Simulation summary

At the GGA-PBEsol level, the band of the Hf-O stretch of O bonded to C and Hf (mixed with the Hf-C stretch of CH3 bonded to Hf; one mode per cell) at the reacting site after the step O-H* + Hf(MeCp)2Me(OMe) → O-Hf(MeCp)Me(OMe)* + MeCpH on α-cristobalite SiO<sub>2</sub>(101) slab bearing 4.9 single silanols (≡Si-OH) per square nanometer of surface (1.6 nm² cell) (remark: the product may have lower forms) shows a mean bond length ⟨r⟩ of the stretching bonds of 1.957 Å. At the r2SCAN+rVV10 level, the band of the N-H stretch of NH bonded to Hf and Si (one mode per cell) at the reacting site after the step N-H* + Hf(NMe2)4 → N-Hf(NMe2)3* + HNMe2 on amorphous Si<sub>3</sub>N<sub>4</sub> surface terminated with 4.3 NH<sub>2</sub> and 4.3 NH groups per nm² (1.2 nm² cell) (remark: one small patch, and a learned potential made the glass; the product may have lower forms) shows a mean bond length ⟨r⟩ of the stretching bonds of 1.019 Å and a Cartesian force constant of the bonded pair projected onto the bond axis of 39.7 eV/Å².